Relaxed structures from a DFT study of S substituting for Si at the coincidence interface of B20 CoSi(001) with bcc Ta(110)

They can include metastable forms and reference structures, such as a clean host or a free molecule. Learned potentials proposed many of the starting structures, and made any amorphous part.

A periodic cell (Co72SSi71Ta60), relaxed in r2SCAN with the first 39 atoms held:
204
Lattice="8.7644 0 0 -4.3822 13.1466 0 -0.8282 -0.6811 22.8936" pbc="T T T"
Ta 6.814 1.23 19.333
Ta 3.39 11.872 19.344
Ta 4.036 1.223 19.433
Ta 3.067 3.836 19.439
Ta -1.591 9.248 19.395
Ta 0.177 3.867 19.543
Ta 2.211 6.533 19.49
Ta -0.606 6.578 19.518
Ta 4.35 9.303 19.473
Ta -2.513 11.923 19.539
Ta 1.364 9.167 19.638
Ta 0.454 11.748 19.551
Ta 1.081 1.313 19.651
Ta 6.048 3.891 19.733
Ta 5.11 6.6 19.804
Co 3.717 -0.098 21.542
Co -0.499 -0.012 21.451
Si -1.279 2.252 21.52
Si 2.817 10.682 21.502
Si -1.36 10.786 21.539
Si 2.891 2.192 21.569
Co 3.928 4.419 21.622
Co 3.657 8.494 21.63
Co -0.564 8.584 21.593
Co -0.596 4.449 21.699
Si 6.008 -0.083 21.807
Si -1.608 6.481 21.771
Si 2.978 6.429 21.852
Si -2.849 8.643 21.866
Si 1.578 -0.127 22.225
Co 5.139 2.089 22.169
Si 1.641 4.307 22.166
Co -3.723 10.828 22.197
Co 0.769 2.182 22.435
Si 5.997 4.259 22.443
Co 0.708 6.452 22.447
Si 1.542 8.58 22.363
Co 0.722 10.879 22.38
Co 5.092 6.525 22.614
Co 8.101 1.845 0.706
Co -0.687 10.573 0.743
Si -4.169 12.852 0.735
Co 3.755 1.862 0.766
Co 3.74 10.607 0.787
Si 0.228 12.837 0.823
Si 0.233 4.084 0.91
Si 4.648 4.051 0.858
Co 3.729 6.155 0.939
Si 0.2 8.451 0.902
Co -0.657 6.236 0.954
Si 4.603 8.466 0.976
Si 1.59 1.875 1.619
Si 5.99 1.859 1.552
Si -2.801 10.642 1.575
Si 1.576 10.653 1.632
Co -1.935 12.781 1.642
Co 6.836 3.998 1.744
Si 1.585 6.24 1.711
Co 2.484 12.784 1.685
Co 2.488 4 1.755
Si 5.971 6.25 1.779
Co -1.907 8.405 1.812
Co 2.444 8.395 1.758
Co 0.268 0.563 2.934
Co 4.655 0.566 2.948
Si -0.6 2.68 3.034
Si 3.792 2.685 3.048
Co 0.265 9.342 3.007
Co 4.649 9.346 3.028
Si -0.616 11.475 2.991
Si 3.781 11.484 3.009
Co 0.272 4.918 3.055
Co 4.654 4.904 3.05
Si -0.606 7.08 3.124
Si 3.765 7.069 3.105
Si 2.411 0.515 3.813
Si 6.797 0.519 3.82
Co 1.533 2.736 3.915
Co 5.923 2.732 3.918
Si 2.413 4.861 3.905
Si 6.794 4.856 3.912
Si -1.985 9.277 3.877
Si 2.395 9.273 3.863
Co -2.848 11.531 3.868
Co 1.526 11.528 3.875
Co 1.537 7.107 3.954
Co 5.907 7.106 3.969
Co -0.653 10.606 5.144
Co 3.715 10.607 5.146
Co -0.657 1.826 5.195
Co 3.719 1.822 5.19
Co -0.664 6.181 5.234
Co 3.72 6.182 5.234
Si 0.207 8.436 5.236
Si 4.584 8.441 5.235
Si -4.167 12.844 5.205
Si 0.22 12.853 5.201
Si 0.22 4.044 5.289
Si 4.594 4.037 5.289
Si -2.801 10.637 5.979
Si 1.581 10.642 6.009
Si 1.586 1.877 6.074
Si 5.967 1.87 6.064
Si 1.582 6.232 6.094
Si 5.959 6.229 6.114
Co -1.927 8.357 6.088
Co 2.455 8.394 6.081
Co -1.927 12.81 6.055
Co 2.454 12.786 6.065
Co 2.45 3.988 6.171
Co 6.837 3.998 6.156
Co 0.281 9.311 7.321
Co 4.647 9.333 7.309
Si -0.586 11.49 7.334
Co 0.263 0.559 7.359
Co 4.633 0.565 7.369
Co 0.257 4.928 7.441
Co 4.655 4.91 7.425
Si 3.74 11.437 7.401
Si -0.591 2.71 7.501
Si 3.742 2.669 7.541
Si -0.629 7.031 7.517
Si 3.787 7.092 7.464
Si -1.981 9.232 8.148
Co -2.859 11.495 8.127
Si 2.423 0.489 8.25
Si 6.78 0.484 8.216
Co 1.543 7.102 8.248
Si 2.429 9.249 8.202
Co 1.521 11.517 8.226
Co 5.898 2.686 8.323
Si -1.983 4.861 8.325
Si 2.351 4.863 8.326
Co 1.525 2.719 8.405
Co 5.884 7.155 8.354
Co -0.645 10.566 9.376
Co -0.643 1.761 9.598
Co 3.721 6.144 9.56
Si 0.215 8.378 9.604
Co 3.711 10.52 9.604
Si -4.176 12.737 9.556
Co -0.736 6.125 9.736
Co 3.715 1.698 9.773
Si 4.581 3.968 9.768
Si 0.204 12.715 9.951
Si -2.77 10.521 10.11
Si 0.232 4.045 10.16
Si 1.408 10.514 10.266
Co -2.048 12.558 10.33
Si 6.035 1.679 10.412
Co 2.367 8.435 10.356
Co -1.839 8.502 10.44
Si 4.626 8.526 10.398
Co 2.503 12.622 10.367
Si 1.472 1.628 10.475
Co 6.695 3.922 10.475
Si 5.895 6.249 10.451
Co 2.517 3.918 10.552
S 2.348 6.458 11.088
Ta -0.592 10.552 12.204
Ta 0.055 -0.041 12.286
Ta 0.338 7.908 12.333
Ta -0.825 2.563 12.411
Ta 4.247 5.283 12.366
Ta 3.012 0.117 12.481
Ta 5.859 0.063 12.516
Ta 4.963 2.713 12.487
Ta -1.596 5.209 12.543
Ta -3.466 10.442 12.513
Ta 2.484 10.548 12.485
Ta 1.157 5.218 12.631
Ta -2.588 7.794 12.644
Ta 2.101 2.705 12.673
Ta 3.336 7.923 12.757
Ta 1.047 1.288 14.803
Ta 4.004 1.314 14.828
Ta 6.904 1.336 14.816
Ta -1.502 9.228 14.797
Ta 1.373 9.18 14.788
Ta -2.434 11.837 14.777
Ta 0.468 11.791 14.758
Ta 3.407 11.864 14.776
Ta 0.158 3.916 14.901
Ta 6.037 3.941 14.872
Ta 3.156 3.979 14.903
Ta 5.18 6.543 14.932
Ta -0.665 6.58 14.873
Ta 4.326 9.229 14.919
Ta 2.224 6.572 14.963
Ta 0.069 0.015 17.114
Ta 2.96 -0.037 17.122
Ta 5.845 -0.026 17.08
Ta -3.428 10.528 17.145
Ta -0.517 10.524 17.101
Ta 2.368 10.485 17.142
Ta -0.857 2.608 17.153
Ta 2.065 2.585 17.174
Ta 5.009 2.644 17.206
Ta 1.198 5.256 17.197
Ta -2.586 7.85 17.213
Ta 0.343 7.91 17.203
Ta 3.268 7.886 17.233
Ta -1.71 5.228 17.252
Ta 4.165 5.283 17.276

A periodic cell (Co72SSi71Ta60), relaxed in r2SCAN with the first 39 atoms held:
204
Lattice="8.7644 0 0 -4.3822 13.1466 0 -0.8282 -0.6811 22.8936" pbc="T T T"
Ta 6.814 1.23 19.333
Ta 3.39 11.872 19.344
Ta 4.036 1.223 19.433
Ta 3.067 3.836 19.439
Ta -1.591 9.248 19.395
Ta 0.177 3.867 19.543
Ta 2.211 6.533 19.49
Ta -0.606 6.578 19.518
Ta 4.35 9.303 19.473
Ta -2.513 11.923 19.539
Ta 1.364 9.167 19.638
Ta 0.454 11.748 19.551
Ta 1.081 1.313 19.651
Ta 6.048 3.891 19.733
Ta 5.11 6.6 19.804
Co 3.717 -0.098 21.542
Co -0.499 -0.012 21.451
Si -1.279 2.252 21.52
Si 2.817 10.682 21.502
Si -1.36 10.786 21.539
Si 2.891 2.192 21.569
Co 3.928 4.419 21.622
Co 3.657 8.494 21.63
Co -0.564 8.584 21.593
Co -0.596 4.449 21.699
Si 6.008 -0.083 21.807
Si -1.608 6.481 21.771
Si 2.978 6.429 21.852
Si -2.849 8.643 21.866
Si 1.578 -0.127 22.225
Co 5.139 2.089 22.169
Si 1.641 4.307 22.166
Co -3.723 10.828 22.197
Co 0.769 2.182 22.435
Si 5.997 4.259 22.443
Co 0.708 6.452 22.447
Si 1.542 8.58 22.363
Co 0.722 10.879 22.38
Co 5.092 6.525 22.614
Co 8.105 1.848 0.707
Co -0.682 10.574 0.744
Si -4.164 12.855 0.735
Co 3.76 1.865 0.766
Co 3.744 10.608 0.787
Si 0.233 12.84 0.823
Si 0.238 4.087 0.911
Si 4.654 4.054 0.86
Co 3.735 6.158 0.941
Si 0.205 8.453 0.903
Co -0.653 6.238 0.954
Si 4.607 8.468 0.977
Si 1.597 1.879 1.619
Si 5.995 1.864 1.552
Si -2.796 10.644 1.575
Si 1.581 10.655 1.632
Co -1.929 12.784 1.642
Co 6.841 4.002 1.746
Si 1.591 6.244 1.713
Co 2.489 12.788 1.686
Co 2.495 4.005 1.757
Si 5.977 6.254 1.781
Co -1.902 8.407 1.813
Co 2.45 8.398 1.76
Co 0.277 0.568 2.933
Co 4.664 0.571 2.947
Si -0.592 2.685 3.035
Si 3.804 2.692 3.049
Co 0.273 9.344 3.009
Co 4.658 9.348 3.03
Si -0.608 11.479 2.99
Si 3.789 11.487 3.007
Co 0.282 4.922 3.056
Co 4.664 4.91 3.055
Si -0.595 7.086 3.124
Si 3.775 7.073 3.109
Si 2.422 0.522 3.811
Si 6.806 0.528 3.82
Co 1.545 2.741 3.912
Co 5.932 2.742 3.921
Si 2.425 4.868 3.909
Si 6.804 4.862 3.915
Si -1.975 9.279 3.879
Si 2.404 9.275 3.866
Co -2.84 11.534 3.865
Co 1.535 11.532 3.873
Co 1.55 7.114 3.956
Co 5.917 7.112 3.975
Co -0.641 10.609 5.142
Co 3.725 10.608 5.144
Co -0.65 1.839 5.198
Co 3.737 1.832 5.19
Co -0.66 6.193 5.23
Co 3.736 6.19 5.245
Si 0.218 8.439 5.242
Si 4.596 8.445 5.244
Si -4.155 12.854 5.196
Si 0.236 12.864 5.197
Si 0.228 4.049 5.281
Si 4.613 4.05 5.305
Si -2.792 10.639 5.976
Si 1.591 10.645 6.005
Co -1.911 12.814 6.046
Si 1.604 1.889 6.069
Si 5.984 1.889 6.078
Si 1.601 6.247 6.101
Si 5.973 6.236 6.128
Co -1.914 8.362 6.096
Co 2.467 8.39 6.097
Co 2.468 12.797 6.056
Co 2.472 4.003 6.171
Co 6.847 4.011 6.17
Co 0.288 0.561 7.336
Co 0.292 9.311 7.332
Co 4.658 9.339 7.321
Si -0.576 11.495 7.323
Co 4.644 0.574 7.37
Co 0.269 4.949 7.384
Si 3.759 11.451 7.388
Si -0.559 2.743 7.542
Si 3.77 2.685 7.547
Co 4.667 4.934 7.463
Si -0.619 7.037 7.537
Si 3.803 7.102 7.492
Co -2.841 11.502 8.117
Si 2.454 0.505 8.238
Si 6.785 0.497 8.198
Si -1.969 9.246 8.153
Si 2.441 9.289 8.194
Co 1.535 11.536 8.201
Si -1.929 4.89 8.349
Si 2.352 4.876 8.332
Co 1.544 7.124 8.325
Co 1.583 2.682 8.356
Co 5.904 2.716 8.356
Co 5.917 7.161 8.384
Co -0.647 10.596 9.37
Co -0.643 1.664 9.55
Co 3.746 6.222 9.618
Co 3.743 10.545 9.593
Si -4.157 12.72 9.553
Si 0.225 8.454 9.655
Co 3.719 1.757 9.847
Si 4.531 4.01 9.805
Si 0.221 12.776 9.839
Co -0.629 6.181 9.888
Si -2.763 10.539 10.119
Si 4.637 8.463 10.241
Si 1.404 10.602 10.264
Co -2.008 12.571 10.302
Si 1.468 1.588 10.431
Si 6.08 1.709 10.446
Co 2.37 8.564 10.368
Co 2.5 12.627 10.374
Co 6.673 3.964 10.485
Co 2.384 4.071 10.529
Si 5.893 6.243 10.483
Si 1.741 6.439 10.535
Co -1.836 8.52 10.453
S 0.099 4.194 10.873
Ta -0.627 10.539 12.198
Ta 0.034 -0.042 12.282
Ta 4.143 5.27 12.366
Ta 0.325 7.912 12.385
Ta 5.822 0.046 12.498
Ta 2.987 0.116 12.468
Ta -0.846 2.56 12.497
Ta 4.955 2.742 12.504
Ta -3.507 10.412 12.492
Ta 2.455 10.496 12.497
Ta 2.1 2.704 12.635
Ta -1.647 5.253 12.611
Ta -2.63 7.806 12.642
Ta 3.263 7.819 12.55
Ta 1.193 5.3 12.741
Ta 0.447 11.781 14.748
Ta 1.043 1.282 14.79
Ta 3.995 1.304 14.813
Ta 6.891 1.321 14.813
Ta -1.531 9.233 14.804
Ta 1.36 9.182 14.796
Ta -2.456 11.823 14.767
Ta 3.397 11.841 14.764
Ta 0.154 3.918 14.938
Ta 6.018 3.945 14.906
Ta 3.136 3.968 14.91
Ta 5.138 6.545 14.912
Ta -0.687 6.597 14.912
Ta 4.276 9.201 14.858
Ta 2.227 6.591 14.954
Ta 0.06 0.003 17.104
Ta 2.946 -0.042 17.114
Ta 5.836 -0.033 17.077
Ta -3.443 10.518 17.135
Ta -0.531 10.53 17.106
Ta 2.364 10.49 17.137
Ta -0.864 2.598 17.156
Ta 2.056 2.577 17.179
Ta 5.001 2.639 17.209
Ta 1.194 5.256 17.211
Ta -2.603 7.85 17.207
Ta 0.334 7.916 17.208
Ta 3.259 7.89 17.22
Ta -1.72 5.225 17.284
Ta 4.158 5.285 17.272

A periodic cell (Co72SSi71Ta60), relaxed in r2SCAN with the first 39 atoms held:
204
Lattice="8.7644 0 0 -4.3822 13.1466 0 -0.8282 -0.6811 22.8936" pbc="T T T"
Ta 6.814 1.23 19.333
Ta 3.39 11.872 19.344
Ta 4.036 1.223 19.433
Ta 3.067 3.836 19.439
Ta -1.591 9.248 19.395
Ta 0.177 3.867 19.543
Ta 2.211 6.533 19.49
Ta -0.606 6.578 19.518
Ta 4.35 9.303 19.473
Ta -2.513 11.923 19.539
Ta 1.364 9.167 19.638
Ta 0.454 11.748 19.551
Ta 1.081 1.313 19.651
Ta 6.048 3.891 19.733
Ta 5.11 6.6 19.804
Co 3.717 -0.098 21.542
Co -0.499 -0.012 21.451
Si -1.279 2.252 21.52
Si 2.817 10.682 21.502
Si -1.36 10.786 21.539
Si 2.891 2.192 21.569
Co 3.928 4.419 21.622
Co 3.657 8.494 21.63
Co -0.564 8.584 21.593
Co -0.596 4.449 21.699
Si 6.008 -0.083 21.807
Si -1.608 6.481 21.771
Si 2.978 6.429 21.852
Si -2.849 8.643 21.866
Si 1.578 -0.127 22.225
Co 5.139 2.089 22.169
Si 1.641 4.307 22.166
Co -3.723 10.828 22.197
Co 0.769 2.182 22.435
Si 5.997 4.259 22.443
Co 0.708 6.452 22.447
Si 1.542 8.58 22.363
Co 0.722 10.879 22.38
Co 5.092 6.525 22.614
Co 8.106 1.853 0.706
Co -0.682 10.579 0.745
Si -4.164 12.858 0.734
Co 3.761 1.869 0.765
Co 3.743 10.612 0.787
Si 0.233 12.844 0.822
Si 0.24 4.093 0.91
Si 4.654 4.06 0.859
Co 3.734 6.164 0.942
Si 0.206 8.458 0.903
Co -0.652 6.244 0.955
Si 4.609 8.473 0.977
Si 5.996 1.871 1.55
Si 1.598 1.886 1.618
Si -2.796 10.651 1.576
Si 1.581 10.662 1.633
Co -1.929 12.791 1.642
Co 6.843 4.012 1.745
Si 1.592 6.255 1.714
Co 2.489 12.794 1.683
Co 2.495 4.014 1.755
Si 5.979 6.264 1.782
Co -1.901 8.416 1.814
Co 2.45 8.406 1.761
Co 0.276 0.577 2.929
Co 4.663 0.58 2.945
Si -0.589 2.697 3.029
Si 3.803 2.702 3.043
Co 0.274 9.355 3.01
Co 4.658 9.358 3.03
Si -0.609 11.487 2.991
Si 3.789 11.497 3.006
Co 0.283 4.936 3.054
Co 4.664 4.922 3.052
Si -0.592 7.099 3.126
Si 3.776 7.086 3.11
Si 2.421 0.534 3.807
Si 6.806 0.538 3.814
Co 1.545 2.759 3.907
Co 5.933 2.755 3.91
Si 2.427 4.888 3.906
Si 6.81 4.88 3.912
Si -1.975 9.293 3.882
Si 2.404 9.287 3.869
Co -2.839 11.546 3.866
Co 1.534 11.543 3.875
Co 1.549 7.13 3.961
Co 5.921 7.128 3.971
Co -0.641 10.622 5.147
Co 3.722 10.625 5.142
Co 3.731 1.849 5.184
Co -0.643 1.853 5.187
Co -0.642 6.211 5.236
Co 3.731 6.214 5.245
Si 4.595 8.46 5.243
Si -4.157 12.866 5.195
Si 0.231 12.875 5.194
Si 0.238 4.077 5.286
Si 4.612 4.069 5.285
Si 0.222 8.458 5.255
Si -2.789 10.659 5.983
Si 1.589 10.659 6.012
Co -1.917 12.836 6.045
Si 1.598 1.912 6.059
Si 5.982 1.904 6.052
Si 1.605 6.27 6.119
Si 5.984 6.262 6.112
Co -1.911 8.39 6.109
Co 2.467 8.409 6.107
Co 2.467 12.814 6.054
Co 2.467 4.026 6.164
Co 6.856 4.032 6.154
Co 0.275 0.595 7.341
Co 4.649 9.366 7.302
Si -0.588 11.51 7.325
Co 4.641 0.603 7.355
Co 4.688 4.947 7.415
Co 0.281 4.966 7.439
Co 0.289 9.334 7.353
Si 3.755 11.468 7.399
Si -0.576 2.749 7.488
Si 3.769 2.718 7.519
Si -0.598 7.071 7.534
Si 3.829 7.147 7.527
Co -2.854 11.533 8.133
Si 6.796 0.535 8.188
Si 2.436 0.553 8.208
Si -2.028 9.261 8.2
Si 2.453 9.316 8.213
Co 1.531 11.566 8.19
Co 5.924 2.736 8.305
Si -1.924 4.909 8.338
Si 2.393 4.892 8.322
Co 5.974 7.117 8.339
Co 1.552 7.15 8.349
Co 1.533 2.772 8.384
Co -0.651 10.625 9.378
Si -4.142 12.804 9.538
Co -0.633 1.798 9.579
Co 3.758 6.127 9.563
Co 3.762 10.602 9.647
Co 3.738 1.791 9.727
Si 0.182 8.48 9.688
Si 4.604 4.007 9.764
Si 0.238 12.822 9.784
Co -0.609 6.179 9.88
Si 0.258 4.016 10.171
Si -2.714 10.677 10.188
Si 1.404 10.666 10.265
Co -1.97 12.686 10.27
Co 2.518 12.701 10.344
Si 6.037 1.728 10.404
Si 5.887 6.237 10.441
Co 2.332 8.578 10.378
Si 1.489 1.675 10.452
Co 6.73 3.951 10.46
Si 1.772 6.371 10.526
Co -1.932 8.563 10.463
Co 2.516 3.993 10.555
S 4.443 8.894 10.917
Ta -0.564 10.523 12.219
Ta 0.08 -0.087 12.267
Ta 4.141 5.234 12.337
Ta -0.826 2.527 12.397
Ta 0.319 7.826 12.375
Ta 5.86 0.025 12.484
Ta 3.014 0.099 12.476
Ta 4.958 2.723 12.493
Ta 2.488 10.465 12.49
Ta -1.652 5.178 12.568
Ta 1.122 5.19 12.644
Ta -3.421 10.425 12.611
Ta 2.1 2.688 12.674
Ta -2.618 7.742 12.652
Ta 3.205 7.717 12.664
Ta 1.046 1.269 14.8
Ta 4.01 1.288 14.819
Ta 6.902 1.306 14.798
Ta 1.362 9.147 14.8
Ta -1.52 9.197 14.818
Ta -2.425 11.823 14.804
Ta 0.477 11.761 14.75
Ta 3.404 11.831 14.773
Ta 0.15 3.893 14.896
Ta 3.143 3.943 14.915
Ta 6.024 3.915 14.895
Ta 2.195 6.532 14.945
Ta 5.138 6.512 14.912
Ta -0.691 6.551 14.876
Ta 4.283 9.168 14.908
Ta 0.065 -0.002 17.108
Ta 2.959 -0.046 17.124
Ta 5.847 -0.041 17.071
Ta -0.857 2.592 17.15
Ta -0.524 10.516 17.108
Ta 2.365 10.474 17.145
Ta 2.059 2.571 17.181
Ta 5.006 2.63 17.206
Ta 1.192 5.241 17.202
Ta -2.603 7.833 17.215
Ta 0.327 7.899 17.202
Ta 3.252 7.869 17.225
Ta -3.434 10.512 17.153
Ta -1.717 5.209 17.266
Ta 4.16 5.271 17.272

A periodic cell (Co72SSi71Ta60), relaxed in r2SCAN with the first 39 atoms held:
204
Lattice="8.7644 0 0 -4.3822 13.1466 0 -0.8282 -0.6811 22.8936" pbc="T T T"
Ta 6.814 1.23 19.333
Ta 3.39 11.872 19.344
Ta 4.036 1.223 19.433
Ta 3.067 3.836 19.439
Ta -1.591 9.248 19.395
Ta 0.177 3.867 19.543
Ta 2.211 6.533 19.49
Ta -0.606 6.578 19.518
Ta 4.35 9.303 19.473
Ta -2.513 11.923 19.539
Ta 1.364 9.167 19.638
Ta 0.454 11.748 19.551
Ta 1.081 1.313 19.651
Ta 6.048 3.891 19.733
Ta 5.11 6.6 19.804
Co 3.717 -0.098 21.542
Co -0.499 -0.012 21.451
Si -1.279 2.252 21.52
Si 2.817 10.682 21.502
Si -1.36 10.786 21.539
Si 2.891 2.192 21.569
Co 3.928 4.419 21.622
Co 3.657 8.494 21.63
Co -0.564 8.584 21.593
Co -0.596 4.449 21.699
Si 6.008 -0.083 21.807
Si -1.608 6.481 21.771
Si 2.978 6.429 21.852
Si -2.849 8.643 21.866
Si 1.578 -0.127 22.225
Co 5.139 2.089 22.169
Si 1.641 4.307 22.166
Co -3.723 10.828 22.197
Co 0.769 2.182 22.435
Si 5.997 4.259 22.443
Co 0.708 6.452 22.447
Si 1.542 8.58 22.363
Co 0.722 10.879 22.38
Co 5.092 6.525 22.614
Co 8.104 1.849 0.71
Co -0.684 10.577 0.748
Si -4.166 12.855 0.739
Co 3.758 1.865 0.769
Co 3.742 10.61 0.791
Si 0.231 12.841 0.828
Si 0.237 4.088 0.912
Si 4.651 4.055 0.861
Co 3.732 6.16 0.943
Si 0.204 8.456 0.905
Co -0.654 6.24 0.956
Si 4.606 8.47 0.979
Si 1.594 1.88 1.623
Si 5.992 1.865 1.556
Si -2.798 10.648 1.58
Si 1.579 10.659 1.637
Co 6.839 4.004 1.749
Si 1.589 6.248 1.715
Co -1.932 12.786 1.651
Co 2.486 12.789 1.694
Co 2.492 4.006 1.76
Si 5.975 6.256 1.782
Co -1.904 8.412 1.818
Co 2.448 8.403 1.765
Co 0.272 0.571 2.942
Co 4.657 0.573 2.958
Si -0.595 2.689 3.038
Co 0.27 9.352 3.016
Co 4.653 9.355 3.036
Si -0.613 11.483 3.001
Si 3.785 11.491 3.019
Si 3.798 2.694 3.054
Co 0.278 4.927 3.06
Co 4.659 4.913 3.057
Si -0.597 7.09 3.127
Si 3.772 7.078 3.111
Si 2.415 0.524 3.823
Si 6.8 0.53 3.828
Co 1.54 2.746 3.921
Co 5.928 2.745 3.925
Si 2.421 4.874 3.91
Si 6.803 4.869 3.917
Si -1.979 9.289 3.882
Si 2.403 9.284 3.874
Co -2.843 11.54 3.883
Co 1.531 11.537 3.888
Co 1.547 7.12 3.961
Co 5.913 7.117 3.974
Co -0.651 1.843 5.204
Co 3.722 1.837 5.201
Co -0.651 6.196 5.24
Co 3.73 6.197 5.246
Si 0.221 8.448 5.245
Si 4.593 8.453 5.249
Co -0.651 10.617 5.163
Co 3.726 10.616 5.165
Si -4.165 12.858 5.211
Si 0.224 12.867 5.213
Si 0.229 4.062 5.294
Si 4.604 4.054 5.3
Si -2.8 10.647 6.005
Si 1.587 10.655 6.021
Si 1.59 1.897 6.078
Si 5.972 1.891 6.074
Si 5.971 6.241 6.116
Si 1.594 6.25 6.108
Co -1.915 8.364 6.086
Co 2.468 8.402 6.107
Co -1.932 12.812 6.081
Co 2.463 12.805 6.077
Co 2.46 4.01 6.177
Co 6.844 4.024 6.168
Co 0.286 9.317 7.341
Co 4.659 9.337 7.348
Si -0.583 11.504 7.343
Co 0.267 0.579 7.366
Co 4.629 0.59 7.38
Co 4.667 4.94 7.45
Co 0.272 4.953 7.444
Si 3.755 11.456 7.423
Si -0.584 2.739 7.502
Si -0.614 7.049 7.526
Si 3.798 7.101 7.487
Si 3.752 2.699 7.55
Si -1.955 9.232 8.131
Si 2.427 0.534 8.239
Si 6.778 0.517 8.219
Si 2.438 9.309 8.205
Co -2.856 11.466 8.218
Co 1.519 11.549 8.217
Co 5.905 2.722 8.333
Si -1.941 4.9 8.349
Si 2.394 4.888 8.335
Co 1.547 7.129 8.318
Co 1.528 2.759 8.409
Co 5.922 7.161 8.381
Co -0.67 10.602 9.399
Si -4.191 12.83 9.541
Co -0.648 1.804 9.598
Co 3.752 6.215 9.62
Co 3.775 10.538 9.625
Si 0.212 8.45 9.663
Co 3.705 1.748 9.795
Si 4.591 4.013 9.783
Co -0.626 6.176 9.857
Si 0.229 12.783 9.89
Si 4.618 8.384 10.027
Si 0.248 4.013 10.211
S -2.667 10.619 10.239
Si 1.425 10.603 10.263
Co -2.023 12.6 10.287
Si 6.034 1.724 10.43
Co 2.362 8.533 10.361
Co -1.87 8.595 10.449
Co 2.512 12.663 10.37
Si 1.471 1.655 10.478
Co 6.716 3.954 10.474
Si 5.908 6.226 10.485
Si 1.706 6.344 10.498
Co 2.514 4.032 10.555
Ta -0.545 10.54 12.237
Ta 0.057 -0.042 12.283
Ta -0.828 2.561 12.432
Ta 4.143 5.258 12.367
Ta 0.339 7.859 12.369
Ta -3.483 10.406 12.431
Ta 3.013 0.123 12.48
Ta 5.848 0.063 12.515
Ta 4.955 2.746 12.507
Ta 3.26 7.806 12.507
Ta 2.479 10.488 12.493
Ta -1.643 5.194 12.587
Ta -2.618 7.782 12.632
Ta 2.097 2.71 12.671
Ta 1.135 5.219 12.664
Ta 0.467 11.77 14.749
Ta 1.051 1.275 14.797
Ta 4.009 1.301 14.829
Ta 6.905 1.316 14.815
Ta -1.527 9.22 14.795
Ta 1.37 9.163 14.783
Ta 4.278 9.184 14.838
Ta -2.439 11.815 14.756
Ta 3.417 11.829 14.76
Ta 0.156 3.918 14.91
Ta 6.026 3.94 14.905
Ta 3.143 3.973 14.914
Ta 5.134 6.54 14.893
Ta -0.682 6.583 14.877
Ta 2.218 6.573 14.912
Ta 0.068 -0.004 17.104
Ta 2.954 -0.048 17.115
Ta 5.844 -0.037 17.076
Ta -3.44 10.51 17.127
Ta -0.526 10.518 17.102
Ta 2.371 10.479 17.129
Ta -0.855 2.596 17.151
Ta 2.061 2.577 17.179
Ta 5.007 2.642 17.21
Ta 1.196 5.256 17.199
Ta -2.601 7.848 17.194
Ta 0.337 7.907 17.199
Ta 3.256 7.885 17.204
Ta -1.715 5.223 17.269
Ta 4.159 5.29 17.269
